O migration toward the Al/Ir-terminated (110) face of IrAl from just beneath it (5.9 at./nm² of adsorbed O (3 per simulation cell), weakest-bound atom migrating from the deeper (2.15–4.3 Å) to the shallower (≤ 2.15 Å) subsurface region, most stable site in each, others as surface spectators) was studied in rev-vdW-DF2 + harmonic transition-state theory (remark: not checked against measurements; a whole plane shifted sideways, so it may depend on the slab's size; the saddle leads to a state with another adatom moved), where its rate constant at 200 °C expressed as log₁₀(k/s⁻¹) equals 6.1, its rate constant at 300 °C expressed as log₁₀(k/s⁻¹) equals 7.3 and its rate constant at 400 °C expressed as log₁₀(k/s⁻¹) equals 8.1. hafnium at the coincidence-lattice interface of ruthenium (0001) with the titanium-terminated (111) face of TiN (most stable site, solute coverage 1 atom per 1.01 nm², 16:13 coincidence cell, 13.9° rotation, TiN strained 0.3% and 0.3%) was studied in r²SCAN (remark: an idealized interface, with no sites tried inside the TiN), where its nearest Ru neighbour distance from the Hf solute equals 2.63 Å, its Q<sub>Bader</sub>(Hf solute) equals 1.63 e, its Hirshfeld spin moment of the Hf solute equals 0.00 Bohr magnetons and its Voronoi atomic volume of segregated Hf equals 14.6 Å3. Within DD-RSH-CAM, an interstitial B atom in ordered Mg<sub>0.125</sub>Zn<sub>0.875</sub>Se (F-43m, no. 216) (atomically ordered alloy) is found to have a r<sub>min</sub>(B–Zn), charge state q = +1 of 1.96 Å, a r<sub>min</sub>(B–Se), charge state q = 0 of 1.86 Å and a r<sub>min</sub>(B–Se), charge state q = -1 of 1.94 Å. Within rev-vdW-DF2, atomic Cl adsorbed on Si-terminated Mo3Si(110) precovered with 17.7 Si per nm² (1.35 nm² cell) (remark: the search may have missed a lower arrangement of the layer) is found to have a Bader net charge Q<sub>ads</sub> of -0.73 e, a change in surface work function after adsorption of 0.31 eV and a maximum harmonic vibrational wavenumber of the adsorbate of 310 cm-1.